DFT results

| Compound | Case | Method | Closest bonding distance of adsorbate N to surface Mg [Å] | Largest Si-N bond length change, adsorbed minus free molecule [Å] | Largest C-N bond length change, adsorbed minus free molecule [Å] |
|---|---|---|---|---|---|
| SiMe3(NMe2) adsorbed on bare MgO(100) | coverage 0.71 per nm², intact | r2SCAN+rVV10 | 2.46 | 0.046 | 0.022 |